Simulation summary

r²SCAN+rVV10//rev-vdW-DF2 predicts that the reaction MoOCl* → MoCl* + O* on Mo(110) precovered with 10.7 O per nm² (1.12 nm² cell) (remark: the same calculation in rev-vdW-DF2 missed its lab check on clean surfaces' barriers; the layer rearranges into a higher form than its reference, and a lower one may exist; the layer has a lower arrangement that the search missed; the barrier may be too high, as the path starts above the reactants' lowest state; the saddle has no imaginary mode on a rigid slab) has an activation barrier from the adsorbed reactant of 1.30 eV.